Computed values

monoclinic SrMg3Cu (space group P2_1/m, No. 11)
functional: MACE-MPA-0 (machine-learned potential)
mean atomic volume: 25 Å3/atom

La3Cr2N6 (space group I4/mmm)
functional: PET-OMat-S (machine-learned potential)
mean atomic volume: 14 Å3/atom

cubic BeHg3S4 (space group P-43m, No. 215)
functional: r²SCAN
mean atomic volume: 23 Å3/atom

tetragonal Sr2Ca (space group I4/mmm, No. 139)
functional: PET-MAD-S 1.6 (machine-learned potential)
mean atomic volume: 52 Å3/atom

orthorhombic LaAu3Al3 (space group Pmmn, No. 59)
functional: GGA-PBEsol
mean atomic volume: 19 Å3/atom

orthorhombic CsRbMgMnF6 (space group Pmmm, No. 47)
functional: r²SCAN
mean atomic volume: 15 Å3/atom

tetragonal Sc5CoAg4 (space group P4/mmm, No. 123)
functional: GGA-PBEsol
mean atomic volume: 18 Å3/atom

tetragonal Sr4Pt2Cd6Al7Ga (space group I-42m, No. 121)
functional: PET-MAD-S 1.6 (machine-learned potential)
mean atomic volume: 23 Å3/atom

cubic ScRhPtZn (space group F-43m, No. 216)
functional: GGA-PBEsol
mean atomic volume: 15 Å3/atom

trigonal MgZn2F6 (space group P-31m, No. 162)
functional: GGA-PBEsol
mean atomic volume: 11 Å3/atom

ZrAuCuNi3 (space group R3m)
functional: SevenNet-0 (machine-learned potential)
mean atomic volume: 14 Å3/atom

orthorhombic Mo8Co5Ir3 (space group Fmm2, No. 42)
functional: SevenNet-0 (machine-learned potential)
mean atomic volume: 14 Å3/atom

monoclinic PtAg5 (space group C2/m, No. 12)
functional: GGA-PBEsol
mean atomic volume: 16 Å3/atom

orthorhombic CsKTe3 (space group Cmc2_1, No. 36)
functional: r²SCAN
mean atomic volume: 43 Å3/atom

tetragonal Cu2ZrF8 (space group I422, No. 97)
functional: SevenNet-l3i5 (machine-learned potential)
mean atomic volume: 14 Å3/atom

rhombohedral SrGeF6 (strontium hexafluorogermanate) (space group R-3m, No. 166)
functional: PET-MAD-S 1.6 (machine-learned potential)
mean atomic volume: 12 Å3/atom